Computed values

When gaseous Mn(iPr-amd)2 (name: bis(N,N'-diisopropylacetamidinato)manganese) is calculated with G0W0@ωB97X-D3(BJ)//ωB97X-D3(BJ) (remark: not checked against measurements), the binding energy of occupied level 37 (counted from the highest, with levels of like energy grouped) is 26.3 eV and the binding energy of occupied level 38 (counted from the highest, with levels of like energy grouped) is 28.4 eV.

When gaseous Al(acac)2 (name: bis(acetylacetonato)aluminium) is calculated with G0W0@ωB97X-D3(BJ)//ωB97X-D3(BJ) (remark: not checked against measurements), the binding energy of occupied level 37 (counted from the highest, with levels of like energy grouped) is 21.7 eV, the binding energy of occupied level 38 (counted from the highest, with levels of like energy grouped) is 23.0 eV, the binding energy of occupied level 39 (counted from the highest, with levels of like energy grouped) is 23.5 eV, the binding energy of occupied level 40 (counted from the highest, with levels of like energy grouped) is 23.8 eV, the binding energy of occupied level 41 (counted from the highest, with levels of like energy grouped) is 24.9 eV and the binding energy of occupied level 42 (counted from the highest, with levels of like energy grouped) is 25.7 eV.